Simulation summary

PtCu$_2$ (11$\bar{2}$0) surface (space group P$\bar{3}$m1), 6.7 Å thick by SevenNet-l3i5 (machine-learned potential) -> surface energy 1.9 J/m²
LiRuGa$_2$ (110) surface (space group Fm$\bar{3}$m), 8.6 Å thick by GGA-PBE -> surface energy 0.9 J/m²
PtPdSe$_4$ (010) surface (space group P2$_1$/c), 11.8 Å thick by GGA-PBEsol -> surface energy 0.6 J/m²
Os (space group P63/mmc), (10-10) surface, 11.9 Å film by r²SCAN -> surface energy 3.7 J/m²
Pt2Mo-type VNi2 (space group Immm), (001) surface, 7.5 Å film by revPBE (remark: doubtful: it includes the strain energy of another functional's geometry) -> surface energy 2.5 J/m²
Sc2Pt3Si2 (space group Pbam), (010) surface, 13.0 Å film by GGA-PBE (remark: doubtful: it includes the strain energy of another functional's geometry) -> surface energy 1.9 J/m²
Cd4SSeTe2 (space group Cm, #8), (0 1 0) surface, 8.8 Å thick layer by GGA-PBEsol -> surface energy 0.3 J/m²
PtPdSi$_2$ (010) surface (space group Pmc2$_1$), 12.2 Å thick by SevenNet-0 (machine-learned potential) -> surface energy 1.3 J/m²
hcp copper (0001) surface, 10.3 Å thick by GGA-PBE -> surface energy 1.3 J/m² [expt.: Cu (Fm-3m): mean surface energy = 1.7 J/m² (solid-vapor)]
ScTaAl$_2$ (100) surface (space group Pmn2$_1$), 5.7 Å thick by GGA-PBE -> surface energy 1.5 J/m²
diiron silicide (10$\bar{1}$0) surface (space group P$\bar{3}$m1), 10.1 Å thick by MACE-MPA-0 (machine-learned potential) -> surface energy 2.3 J/m²
B2 TiZn (110) surface, 13.2 Å thick by GGA-PBEsol -> surface energy 2.1 J/m²
indium (001) surface (space group Cmce), 5.1 Å thick by PBE+D3(BJ) (remark: doubtful: it includes the strain energy of another functional's geometry) -> surface energy 0.6 J/m² [expt.: In (I4/mmm): mean surface energy = 0.63 J/m² (generally measured just below melting point)]
NbW$_2$MoSi$_8$ (010) surface (space group Cmmm), 4.0 Å thick by GGA-PBEsol -> surface energy 2.5 J/m²
delafossite LaCuO$_2$ (11$\bar{2}$0) surface (space group R$\bar{3}$m), 5.8 Å thick by LDA -> surface energy 1.0 J/m²
rutile MnF2 (space group P42/mnm), (001) surface, 8.3 Å film by PBEsol+U (remark: not the ground state) -> surface energy 0.9 J/m²
PbSn4SeTe4 (space group I4mm), (110) surface, 6.4 Å film by PET-MAD-S 1.6 (machine-learned potential) -> surface energy 0.1 J/m²
FeSi-type chromium monosilicide (001) surface, 4.5 Å thick by MACE-MPA-0 (machine-learned potential) -> surface energy 1.9 J/m²
pyrite-type osmium diselenide (001) surface, 8.9 Å thick by PET-OMAD-S (machine-learned potential) -> surface energy 1.2 J/m²
HfTiC2 (space group Pmmn), (010) surface, 6.8 Å film by GGA-PBE -> surface energy 1.6 J/m²
stishovite (SiO2) (space group P42/mnm), (100) surface, 4.2 Å film by r2SCAN+rVV10 (remark: doubtful: it includes the strain energy of another functional's geometry) -> surface energy 1.6 J/m² [expt.: SiO2 (phase not stated): mean surface energy = 0.307 J/m² (silica)]
pyrite-type CdS$_2$ (001) surface, 12.6 Å thick by GGA-PBEsol -> surface energy 0.3 J/m²
Ag$_2$Cu$_3$Cl$_4$Br (11$\bar{2}$0) surface (space group R3m), 7.9 Å thick by PET-OMat-S (machine-learned potential) -> surface energy 0.0 J/m²
β-TaNO (001) surface, 10.3 Å thick by rVV10 (remark: doubtful: it includes the strain energy of another functional's geometry) -> surface energy 1.9 J/m²
ZrTi$_2$N$_3$ (10$\bar{1}$0) surface (space group P$\bar{3}$m1), 10.6 Å thick by LDA (remark: doubtful: it includes the strain energy of another functional's geometry) -> surface energy 3.1 J/m²
aluminum oxide (11$\bar{2}$0) surface (space group R$\bar{3}$), 4.8 Å thick by GGA-PBE -> surface energy 1.3 J/m² [expt.: Al2O3 (phase not stated): mean surface energy = 0.905 J/m² (face)]
calcium acetylide-II (010) surface (space group C2/c), 8.2 Å thick by LDA (remark: doubtful: it includes the strain energy of another functional's geometry) -> surface energy 1.1 J/m²
In$_2$Ga$_2$P$_3$As (11$\bar{2}$0) surface (space group R3m), 8.2 Å thick by PBE+D3 (remark: doubtful: it includes the strain energy of another functional's geometry) -> surface energy 0.7 J/m²
ordered Sn$_{0.5}$Si$_{0.5}$O$_2$ (010) surface (space group Cmmm), 13.0 Å thick by r²SCAN -> surface energy 1.4 J/m²
cubic titanium monocarbide (001) surface, 6.4 Å thick by WC (remark: doubtful: it includes the strain energy of another functional's geometry) -> surface energy 1.9 J/m² [expt.: TiC (Fm-3m): mean surface energy = 1.19 J/m² (polycrystal)]
YScAlN$_3$ (100) surface (space group C2/m), 4.8 Å thick by PET-OMat-S (machine-learned potential) -> surface energy 2.0 J/m²
Mg$_3$STe$_2$ (11$\bar{2}$0) surface (space group P3m1), 10.9 Å thick by SevenNet-l3i5 (machine-learned potential) -> surface energy 0.3 J/m²